First-principles data

Compound; Space group; System; Method; Result
K3OsNb2O9; P63/mmc; -; DFT-r2SCAN; formation energy -2.33 eV atom⁻¹
InHfPSe6; P-1, triclinic; -; r2SCAN+rVV10; volume 26.3 Å^3/atom
stannite Cu2HgSiTe4; I-42m; (103) surface; r2SCAN+rVV10; specific surface energy 0.53 J m⁻²
Zn2FeScO5; Pm, monoclinic; -; r2SCAN+U; formation energy -2.31 eV atom⁻¹
Ni3ZrO5; Pc; -; r2SCAN+U; "maximum on-site magnetic moment 1.66 Bohr magnetons; magnetization 0.00 T; E(lowest non-FM order) − E(FM) -91 meV per magnetic atom"
MgVMo3N6; P-6c2, hexagonal; double counting: fixed, bands: r2scan, kelvin: 600; r2SCAN+DMFT at 600 K with a fixed double counting, paramagnetic; "DMFT gap in the paramagnetic phase 0.0 eV; largest dynamically screened local magnetic moment along a single axis in the paramagnetic phase (DMFT) 0.91 Bohr magnetons; largest equal-time local moment ⟨m_z²⟩^(1/2) from dynamical mean-field theory (DMFT) 1.77 Bohr magnetons"
Mn3IrSn; P213, cubic; -; DFT-r2SCAN; theoretical energy gap 0.00 eV
La2TiO5; Cmc21, orthorhombic; -; DFT-r2SCAN; "modulus of rigidity 40 GPa; Young's modulus E 104 GPa"
ZnFeAuSe3; P21; -; r2SCAN+rVV10; "density ρ 6.70 g/cm³; E_compound − E_competing phases 100 meV atom⁻¹; cohesive energy 3.43 eV atom⁻¹"
FeInO3; P63/mmc; -; r2SCAN+U; "density ρ 6.14 g/cm³; E_compound − E_competing phases 29 meV atom⁻¹"
Nb4CrC4; I4/m; (001) surface; DFT-r2SCAN; electron work function 3.86 eV
Mn2P; Fm-3m, cubic; -; DFT-r2SCAN; bulk modulus K 69 GPa
Ta4Pt5Ge5; P212121, orthorhombic; -; DFT-r2SCAN; total magnetic moment per atom 0.00 μ_B/atom
FeTi2O6; P42/mnm; -; r2SCAN+U; bulk modulus K 198 GPa
InPaO4; C2/c, monoclinic; -; DFT-r2SCAN; "density ρ 8.81 g/cm³; E_compound − E_competing phases 3 meV atom⁻¹; cohesive energy 6.37 eV atom⁻¹"
La5YGe4; I4/mcm, tetragonal; -; DFT-r2SCAN; "density ρ 6.19 g/cm³; E_compound − E_competing phases 75 meV atom⁻¹; cohesive energy 4.78 eV atom⁻¹; DOS at the Fermi level 0.58 per eV per atom"